Calculated properties

According to r2SCAN+U, 21R-Ba7Ca2Mn5O20 has a density of 5.61 g/cm³ and an energy above competing phases of 60 meV/atom.
According to AMSET without the carriers' screening of phonons (r2SCAN's bands fitted to HSE06's, with spin-orbit coupling), GePoO4 (space group I41/a, #88) (temperature: 900, bands: hse06, carriers: electrons, doping: 19) has a Seebeck coefficient with 10¹⁹ electrons per cm³ at 900 K by AMSET of -576 μV/K, a peak power factor with electrons at 900 K by AMSET of 5.0 μW/(cm K²), a peak power factor with electrons at 900 K by AMSET along the best axis of 6.7 μW/(cm K²), a ratio of the best axis's peak power factor with electrons at 900 K by AMSET to the worst axis's at that doping of 4.1 and a peak figure of merit with electrons at 900 K for an assumed lattice of 0.40.
According to r2SCAN+rVV10, the (0001) surface of TcPt2 (space group P-3m1) has a work function of 5.05 eV.
According to HSE, CuGe2Si4As3 (space group Imm2, #44) has a volume of 21.0 Å³ per atom.
According to r2SCAN+rVV10, Cs5As6I (space group P-6m2, #187) has a shear modulus of 10 GPa and a Young's modulus of 25 GPa.
At the r²SCAN level, the (001) face of Li2HfPt2Au (space group P4/mmm, #123) shows a work function of 4.00 eV.
According to HSE, Y2IrO6 (space group P21/c, #14) has a calculated least direct gap of 1.86 eV and a calculated band gap with spin-orbit coupling of 1.74 eV.
According to r2SCAN+rVV10, Mo4BS8Cl3 (space group P-6, #174) has a volume of 21.1 Å³ per atom.
At the r²SCAN level, DyNi4In (space group F-43m, #216) shows a ratio of the second-greatest to the greatest of the three principal plasma energies of 1, a share of sunlight that a flat surface absorbs of 39 %, a transmittance of daylight through a film 10 nm thick of 33 %, a plasmonic quality −ε1/ε2 at 633 nm of 0.51, a reflectance at 633 nm of 58 % and a contrast of the reflectance between polarisations at 633 nm of 0 points.
At the rev-vdW-DF2 level, Ge9Te (space group Cmc21) shows a barrier to sliding of 2.40 meV/Å² and a barrier to sliding, at the harder gap if there are two of 2.40 meV/Å².
According to r2SCAN, quasi-harmonic to first order, takedaite (tricalcium borate) has a mean linear thermal expansion at 300 K by r2SCAN of 15.9 10⁻⁶/K, a thermal expansion along a at 300 K by r2SCAN of 6.6 10⁻⁶/K, a thermal expansion along b at 300 K by r2SCAN of 6.6 10⁻⁶/K and a thermal expansion along c at 300 K by r2SCAN of 34.5 10⁻⁶/K.
At the r2SCAN+rVV10 level, RaZrS3 (space group P63/mmc, #194) shows an energy of formation of -2.08 eV per atom.
According to r²SCAN, Sn6ON7 (space group R3m, #160) has a net moment of 0.00 μB per atom.
According to r2SCAN with the coupling to phonons, Pd6PH3 (space group P4mm, #99) (spin-orbit: if heavy) has a Sommerfeld coefficient γ in r2SCAN, with any correction for spin-orbit coupling of 9.58 mJ/(mol K²).
At the Boltzmann equation in r2SCAN level, Hf2Zr2Ta2O13 (space group C2/m, #12) (temperature: 300) shows a mean lattice thermal conductivity at 300 K by the Boltzmann equation in r2SCAN of 8.26 W/(m K), a mean width of the phonons, as a share of their frequency, in r2SCAN at 300 K of 2.0 % and a share of the lattice thermal conductivity that is tunnelling between modes at 300 K by the Boltzmann equation in r2SCAN of 7.05 %.
At the r²SCAN level, the (013) face of MnGe3O8 (space group Immm, #71) shows a surface energy of 1.45 J/m².